* Sr$_4$AgCu$_3$ (space group Pmm2, No. 25), under uniaxial strain of +1% in the [100] direction: r2SCAN meta-GGA density of states within about 0.2 eV of the Fermi energy 0.539 states/eV per atom, strain energy 0.117 meV per atom, tension-positive uniaxial stress 0.289 GPa
* SrAu4Bi4 (space group I4/m): HSE06 hybrid DFT density of states within about 0.2 eV of the Fermi energy 0.286 states/eV per atom
* Ag$_3$Sn (space group P6$_3$/mmc, No. 194): HSE06 hybrid DFT density of states within about 0.2 eV of the Fermi energy 0.180 states/eV per atom
* V5W2 (space group R-3m): MS-PBEl density of states within about 0.2 eV of the Fermi energy 1.256 states/eV per atom
* Cu4Fe3Ni (space group P-4m2): HSE06 hybrid DFT density of states within about 0.2 eV of the Fermi energy 0.396 states/eV per atom, spin polarization near the Fermi level -33.51 %, largest on-site spin moment 3.287 μ_B
* Ni$_6$BBi$_2$ (space group Fm-3m, No. 225), under uniaxial strain of +1% in the [110] direction: r2SCAN meta-GGA density of states within about 0.2 eV of the Fermi energy 0.788 states/eV per atom, strain energy 0.106 meV per atom, tension-positive uniaxial stress 0.468 GPa
* B2 RhAl, +2% equibiaxial strain in (110), other strain components zero: r2SCAN meta-GGA density of states within about 0.2 eV of the Fermi energy 0.302 states/eV per atom, average v$_F$ 5.358 10⁵ m/s, strain energy 15.31 meV per atom, mean in-plane stress σ$_∥$ (positive = tensile) 9.002 GPa
* Ni$_3$S (space group C2/m, No. 12), +3.6% [010]/[100] shear strain: GGA-PBEsol density of states within about 0.2 eV of the Fermi energy 0.948 states/eV per atom, strain energy 3.193 meV per atom, shear stress component 2.464 GPa